Formula & Symmetry & System & Method & Median free path (heat carriers) [nm] & Median speed (heat carriers) [km/s] & Median lifetime (heat carriers) [ps] \\
\hline
Ba$_{4}$O$_{6}$Zr & R-3c & at 600 K & r2SCAN & 5.1 & 2.2 & 2.7 \\
Cu2MgO3 & Pmmn & at 300 K & r2SCAN & 88 & 3.4 & 26 \\
AsCaLaSe & R3m & at 600 K & r2SCAN+rVV10 & 17 & 2.0 & 8.3 \\
L12 Al$_{3}$Ti & Pm-3m & at 600 K & r2SCAN & 9.8 & 3.3 & 3.5 \\